Simulation summary

Calculations on a tungsten dopant on an indium site (W(In)) in silver indium selenide (#166) (1 out of 7) with r2SCAN+rVV10+SOC (remark: doubtful: it includes the strain energy of another functional's geometry) yield a substitutional energy of 2.42 eV. With PET-MAD-S 1.6 (machine-learned potential), we obtain for a cadmium dopant on a tantalum site (Cd(Ta)) in Co1 Ta2 (#140) (1 out of 16) a substitutional energy of 1.63 eV. Calculations on a mercury dopant on an indium site (Hg(In)) (next to 4 As) in Al5 As5 In2 P2 (#8) (1 out of 6) with r2SCAN+rVV10 (remark: doubtful) yield a substitutional energy of 1.50 eV. Calculations on a sulfur dopant on a nitrogen site (S(N)) (next to 4 Hf, 1 Mo and 1 Ti) in Hf2 Mo1 N2 Ti1 (#38) (1 out of 8) with DFT-PBEsol yield a substitutional energy of 2.39 eV. Calculations on a germanium dopant on an aluminum site (Ge(Al)) (14-fold site) in Al2 Cu1 Ir1 (#67) (1 out of 24) with DFT-HSE06 yield a substitutional energy of 2.14 eV. Calculations on Mg substituting for Sc (site 1 of 3) in Sc5IrZn4 (P4/mmm) (1 in 20) with DFT-r2SCAN yield a substitutional energy of 0.47 eV. Calculations on an indium dopant on a palladium site (In(Pd)) in Ag1 Pd2 Y4 (#166) (1 out of 8) with PET-OMat-S (machine-learned potential) yield a substitutional energy of 0.82 eV. With PET-OMat-S (machine-learned potential), we obtain for a lutetium dopant on an yttrium site (Lu(Y)) (17-fold site) in Si3 Y1 (#139) (1 out of 8) a substitutional energy of 0.28 eV. Calculations on a sulfur dopant on a nitrogen site (S(N)) (5-fold site) in magnesium nitride (#194) (1 out of 28) with DFT-PBEsol yield a substitutional energy of 1.07 eV. With DFT-r2SCAN, we obtain for a silicon dopant on a germanium site (Si(Ge)) (site 1 of 2) in Ag4 Ge2 Hg1 S7 (#9) (1 out of 4) a substitutional energy of -1.02 eV. Calculations on Pb substituting for In (site 4 of 4) in In4AlAsSb4 (P1) (1 in 12) with DFT-PBEsol (remark: doubtful) yield a substitutional energy of 0.86 eV. With optB88-vdW, we obtain for Na substituting for Ca in CsCaHF2 (P4/mmm) (1 in 6) (remark: doubtful: it includes the strain energy of another functional's geometry) a substitutional energy of 4.30 eV. Calculations on a gallium dopant on a copper site (Ga(Cu)) (site 1 of 2) in As1 Cu3 S4 (#31) (1 out of 12) with DFT-PBEsol yield a substitutional energy of -0.11 eV. With MACE-MPA-0+D3(BJ) (machine-learned potential), we obtain for a bismuth dopant on a mercury site (Bi(Hg)) in Hg2 Mg1 S1 Se2 (#36) (1 out of 12) a substitutional energy of 0.33 eV. Calculations on a gold dopant on a nickel site (Au(Ni)) in Al6 Co1 Cu3 Ni2 (#65) (1 out of 4) with DFT-r2SCAN (remark: doubtful) yield a substitutional energy of 1.10 eV. Calculations on a phosphorus dopant on a sulfur site (P(S)) in Cs2 Pd1 S2 (#71) (1 out of 14) with MACE-MPA-0 (machine-learned potential) yield a substitutional energy of 1.21 eV. With optB88-vdW, we obtain for Sb substituting for Ir in A15 V3Ir (Pm-3n) (1 in 8) (remark: doubtful: it includes the strain energy of another functional's geometry) a substitutional energy of 2.19 eV. With BLYP+D3(BJ), we obtain for a selenium dopant on a phosphorus site (Se(P)) in Al3 Ga3 N4 P2 (#115) (1 out of 8) (remark: doubtful: it includes the strain energy of another functional's geometry) a substitutional energy of 0.74 eV. Calculations on Sn substituting for In (4-fold site) in ScIn2S4 (Imma) (1 in 8) with rev-vdW-DF2 (remark: doubtful: it includes the strain energy of another functional's geometry) yield a substitutional energy of 0.22 eV. Calculations on a gallium dopant on a germanium site (Ga(Ge)) (5-fold site) in Ge4 La3 Pd4 (#12) (1 out of 12) with DFT-HSE06 (remark: doubtful: it includes the strain energy of another functional's geometry) yield a substitutional energy of 0.07 eV. With DFT-PBEsol, we obtain for La substituting for Ta in TaCo2Al (Fm-3m) (1 in 8) a substitutional energy of 2.11 eV. Calculations on Ge substituting for Sn in Ca2SnO4 (Pbam) (1 in 8) with MACE-MPA-0 (machine-learned potential) yield a substitutional energy of 0.43 eV. With SOGGA11, we obtain for a gallium dopant on a lead site (Ga(Pb)) in cesium lead bromide (#167) (1 out of 6) (remark: doubtful) a substitutional energy of 2.00 eV. With DFT-r2SCAN, we obtain for K substituting for Ti in Ti3Sn (Pm-3m) (1 in 24) a substitutional energy of 3.67 eV. Calculations on a bromine dopant on a sulfur site (Br(S)) (next to 1 Ag, 1 In and 2 Sb) in Ag1 In1 S4 Sb1 (#74) (1 out of 16) with DFT-r2SCAN yield a substitutional energy of -0.68 eV. Calculations on an iron dopant on a phosphorus site (Fe(P)) in enargite-type copper thiophosphate (1 out of 4) with MACE-MPA-0 (machine-learned potential) yield a substitutional energy of -0.10 eV. Calculations on an antimony dopant on a tellurium site (Sb(Te)) (site 1 of 5) in Ge8 S3 Te5 (#6) (1 out of 10) with DFT-PBEsol (remark: doubtful) yield a substitutional energy of 0.61 eV. Calculations on a silicon dopant on an aluminum site (Si(Al)) in Al2 Cu1 Rh3 (#123) (1 out of 8) with DFT-PBEsol yield a substitutional energy of -0.06 eV. With DFT-PBEsol, we obtain for a gold dopant on a zinc site (Au(Zn)) (10-fold site) in Cu2 Zn10 Zr1 (#2) (1 out of 20) a substitutional energy of -0.20 eV. Calculations on a tellurium dopant on a sulfur site (Te(S)) in Cu2 Mg1 S1 Se3 Si1 (#8) (1 out of 4) with SevenNet-l3i5+D3(BJ) (machine-learned potential) yield a substitutional energy of 1.35 eV. With DFT-PBEsol, we obtain for Zr substituting for Nb in Hf2NbC3 (P-3m1) (1 in 4) a substitutional energy of -0.56 eV. Calculations on a scandium dopant on a titanium site (Sc(Ti)) in Cu3Au-type TiIr₃ (1 out of 8) with PET-MAD-S 1.6 (machine-learned potential) yield a substitutional energy of 0.35 eV.